Calculated properties

DFT (PBEsol) predicts that B2 LuAu [#221] (+3% biaxial strain parallel to (001), zero out-of-plane strain) (remark: doubtful) has an E_strain of 26.86 meV atom⁻¹.
r2SCAN meta-GGA predicts that beta-cristobalite SiO2 [#122] ((110) plane strained biaxially by -4.5%) has an E_strain of 18.70 meV atom⁻¹ and an average in-plane stress (σxx + σyy)/2 (tensile > 0) of -4.237 GPa.
PET-OMAD-S (machine-learned potential) predicts that diamond (C) ((001) plane strained biaxially by -0.8%) has an E_strain of 2.490 meV atom⁻¹ and an average in-plane stress (σxx + σyy)/2 (tensile > 0) of -8.882 GPa.
DFT (PBEsol) gives MgZnO2 [#187] (+2% biaxial strain parallel to (0001), zero out-of-plane strain) an E_strain of 8.188 meV atom⁻¹ and an average in-plane stress (σxx + σyy)/2 (tensile > 0) of 5.853 GPa.
MACE-MPA-0 (machine-learned potential) predicts that SnGe [#216] ((001) plane strained biaxially by -0.8%) has an E_strain of 0.694 meV atom⁻¹ and an average in-plane stress (σxx + σyy)/2 (tensile > 0) of -0.492 GPa.
revPBE+D3(BJ) predicts that zinc-blende CdS [#216] ((111) plane strained biaxially by +2%) has an E_strain of 5.185 meV atom⁻¹ and an average in-plane stress (σxx + σyy)/2 (tensile > 0) of 1.782 GPa.
GFN1-xTB (tight binding) gives cubic BAs [F-43m] (+1.6% uniaxial strain along [001]) an E_strain of 2.588 meV atom⁻¹ and a uniaxial stress σ (positive in tension) of 3.978 GPa.
DFT (PBE) gives InAlP2 [P-4m2] (+0.8% uniaxial strain along [110]) an E_strain of 0.293 meV atom⁻¹ and a uniaxial stress σ (positive in tension) of 0.571 GPa.
DFT (PBE) predicts that rock-salt PbTe [Fm-3m] (+0.75% biaxial strain in the (001) plane) has an E_strain of 1.201 meV atom⁻¹ and an average in-plane stress (σxx + σyy)/2 (tensile > 0) of 0.790 GPa.
DFT (PBEsol) predicts that AlBAs2 [#160] (-2.25% biaxial strain parallel to (0001), zero out-of-plane strain) has an E_strain of 12.82 meV atom⁻¹ and an average in-plane stress (σxx + σyy)/2 (tensile > 0) of -5.223 GPa.
non-SCC DFTB (tight binding) predicts that w-BN ((10-10) plane strained biaxially by -3.6%) has an E_strain of 42.68 meV atom⁻¹ and an average in-plane stress (σxx + σyy)/2 (tensile > 0) of -32.86 GPa.
DFT (PBE) gives zinc-blende ZnS [F-43m] (+2.4% biaxial strain in the (001) plane, other dimensions held) an E_strain of 9.501 meV atom⁻¹ and an average in-plane stress (σxx + σyy)/2 (tensile > 0) of 3.355 GPa.
r²SCAN+rVV10 predicts that orthorhombic SiS2 [Ibam] (+2.4% uniaxial strain along [100]) has an E_strain of 0.187 meV atom⁻¹ and a uniaxial stress σ (positive in tension) of 0.125 GPa.
PET-OMat-S (machine-learned potential) predicts that SiGe [P-3m1] (+2% biaxial strain in the (0001) plane) has an E_strain of 9.602 meV atom⁻¹ and an average in-plane stress (σxx + σyy)/2 (tensile > 0) of 3.360 GPa.
PET-MAD-S 1.6 (machine-learned potential) predicts that clausthalite (PbSe) (-3% [001] uniaxial strain, lateral dimensions fixed) has an E_strain of 10.73 meV atom⁻¹ and a uniaxial stress σ (positive in tension) of -4.084 GPa.
rigid-ion Morse (force field) gives SnGeO4 [#119] (-4.5% biaxial strain parallel to (100), zero out-of-plane strain) an E_strain of 76.92 meV atom⁻¹ and an average in-plane stress (σxx + σyy)/2 (tensile > 0) of -26.31 GPa.
DFT (PBEsol) gives hexagonal diamond Si [P63/mmc] (+1.5% uniaxial strain along [11-20], other dimensions held) an E_strain of 2.542 meV atom⁻¹ and a uniaxial stress σ (positive in tension) of 2.689 GPa.
PET-OMat-S (machine-learned potential) gives zinc-blende BP [#216] ((001) plane strained biaxially by -2.4%) an E_strain of 16.11 meV atom⁻¹ and an average in-plane stress (σxx + σyy)/2 (tensile > 0) of -9.451 GPa.
PBE+D3 predicts that alpha-Li2O (+2.4% biaxial strain parallel to (111), zero out-of-plane strain) has an E_strain of 5.392 meV atom⁻¹ and an average in-plane stress (σxx + σyy)/2 (tensile > 0) of 4.636 GPa.
PET-OMAD-S (machine-learned potential) gives NaN3 [R-3m] (+3% uniaxial strain along [0001], other dimensions held) an E_strain of 3.546 meV atom⁻¹ and a uniaxial stress σ (positive in tension) of 2.558 GPa.
Stillinger-Weber (force field) gives Zn2SSe [#115] (+4.5% biaxial strain parallel to (001), zero out-of-plane strain) an E_strain of 44.92 meV atom⁻¹ and an average in-plane stress (σxx + σyy)/2 (tensile > 0) of 6.997 GPa.
DFT (PBEsol) predicts that rock-salt BaTe [Fm-3m] (-0.75% uniaxial strain along [001]) has an E_strain of 0.613 meV atom⁻¹ and a uniaxial stress σ (positive in tension) of -0.602 GPa.
CHGNet 0.3.0 (machine-learned potential) gives ScAlN2 [#123] (-0.5% axial strain in the [110] direction) an E_strain of 0.142 meV atom⁻¹ and a uniaxial stress σ (positive in tension) of -0.751 GPa.
PET-OMAD-S (machine-learned potential) predicts that B3 ZnO ((111) plane strained biaxially by +4.5%) has an E_strain of 34.19 meV atom⁻¹ and an average in-plane stress (σxx + σyy)/2 (tensile > 0) of 10.11 GPa.